Calculated properties

| Crystal | Functional | Ir-H distance in the transition state (breaking bond) [Å] | Magnitude of the transition state's imaginary frequency (rigid slab) [cm-1] | Net Bader charge on the adsorbate in the transition state [e] | Zero-point correction to the forward barrier [eV] |
|---|---|---|---|---|---|
| IrH(CO)* → Ir(CO)* + H* on Ir(111) | rev-vdW-DF2 | 2.94 | 379 | -0.06 | -0.07 |